Simulation summary

compound, symmetry, functional, effective mass of conduction electrons within the a–b plane [m_e], conduction-band effective mass along c [m_e]
AlMgLa3Te7, P6_3, r²SCAN+rVV10, 2.2, 0.70